Simulation summary

- cubic perovskite BTO, +2% biaxial strain in the (001) plane, other dimensions held: PBE strain-induced change in total energy 11.11 meV atom⁻¹, average in-plane normal stress (+ tensile, − compressive) 6.753 GPa
- pre-perovskite PTO, -2.25% biaxial strain in the (110) plane, other dimensions held: PBE strain-induced change in total energy 9.465 meV atom⁻¹, average in-plane normal stress (+ tensile, − compressive) -4.708 GPa